Calculations on the band of the rock of CH2 bonded to C and N (the lower in wavenumber of 2 such; 2 modes per cell) at the reacting site after the step O-H* + SiMe3(NC4H8) → O-SiMe2(NC4H8)* + CH4 on amorphous SiO2 with 4.1 OH per nm² (1.5 nm² cell) with r2SCAN+rVV10 (remark: such values missed their lab check in r2SCAN+rVV10; one small patch, and a learned potential made the glass; the product may have lower forms) yield a harmonic wavenumber (intensity-weighted mean) of 969 cm-1.